Calculated properties

[r2SCAN+rVV10] a-ZrSiO4, reaction Si-O + H2 → Si-H + H-O of one molecule with one Si-O bond, pre-reaction complex at a representative 1.64 Å Si–O bond, attacked Si coordinated by 4 O, leaving O by 2 Si at 120° to that bond (remark: a learned potential made the glass): net charge on the attacked Si by Bader partitioning = 3.25 e, atoms-in-molecules (AIM) net charge of the leaving oxygen = -1.62 e, Bader charge of the molecule's attacking hydrogen = 0.04 e, Bader charge of the transferred hydrogen = -0.04 e